According to DFT (r2SCAN), an In atom (neighbours O at 2.10, 2.19, 2.21 and 2.28 Å; H at 1.81 Å; nearest metal In at 3.02 Å; 1.81 Å from the defect) at an O vacancy holding two H (charge 0; as two H on metals; the missing O was bonded to 4 In; nearest metals In at 2.1 Å, In at 2.3 Å, In at 2.4 Å, In at 2.8 Å and Zn at 3.7 Å) in amorphous indium zinc oxide with an atomic In:Zn ratio of 2:1 (remark: such values missed their lab check, which had only other elements; a learned potential made the glass) has a nuclear quadrupole interaction constant C_Q(¹¹⁵In) of -259 MHz and an asymmetry parameter of the nuclear quadrupole interaction of 0.64.
According to HSE06 on r2SCAN geometries, an In atom (bonded to 5 O; to 6 O without the defect; 2.77 Å from the defect) at an O vacancy holding one H (charge -1; as H on metal; the missing O was bonded to 2 In and 2 Ga; nearest metals Ga at 1.6 Å, In at 2.1 Å, Ga at 2.2 Å, In at 2.8 Å and Zn at 3.4 Å) in amorphous In-Ga-Zn oxide (In:Ga:Zn = 3:2:1) (remark: such values missed their lab check, which had only other elements; a learned potential made the glass; it may ionize in a larger cell; metals trap two of the electrons, and in HSE06 such forms are almost never as stable as charge +1) has a nuclear quadrupole interaction constant C_Q(¹¹⁵In) of 286 MHz.
At the DFT (r2SCAN) level, an In atom (bonded to 5 O; to 6 O without the defect; 2.31 Å from the defect) at an O vacancy (charge +2; the missing O was bonded to 4 In; nearest metals In at 1.8 Å, In at 2.3 Å, In at 2.5 Å, In at 2.8 Å and Ga at 3.5 Å) in amorphous indium gallium oxide with an atomic In:Ga ratio of 2:1 (remark: such values missed their lab check, which had only other elements; a learned potential made the glass; includes a lasting rearrangement of the glass) shows a nuclear quadrupole interaction constant C_Q(¹¹⁵In) of -299 MHz and an asymmetry parameter of the nuclear quadrupole interaction of 0.57.
According to HSE06 on r2SCAN geometries, an In atom (bonded to 6 O; 3.60 Å from the defect) at an O vacancy (charge +2; the missing O was bonded to 3 In; nearest metals In at 2.3 Å, In at 2.5 Å, In at 3.2 Å, In at 3.6 Å and In at 3.7 Å) in amorphous indium zinc oxide with an atomic In:Zn ratio of 5:1 (remark: such values missed their lab check, which had only other elements; a learned potential made the glass; includes a lasting rearrangement of the glass) has a nuclear quadrupole interaction constant C_Q(¹¹⁵In) of 144 MHz.